| compound | space group | case | functional | calculated band-gap energy [eV] |
|---|---|---|---|---|
| TiNbV2N4 | P3m1 | -4.5% biaxial strain in the (0001) plane | GGA-PBE | 0.0 |
| monoclinic Mg3Al2N4 | #15 | - | PBE0 | 4.6 |